{"compound": "Mo at the Σ3 (112)[1-10] symmetric tilt grain boundary (coherent twin) in bcc W", "system": "substituting for W, 1.36 solute atoms per nm²", "method": "r2SCAN", "nearest-neighbor Mo-W distance (shortest) [Å]": 2.71, "Bader partial charge on the Mo solute [e]": 0.13, "Δδn (normal expansion, relative to clean GB) [Å]": 0.00}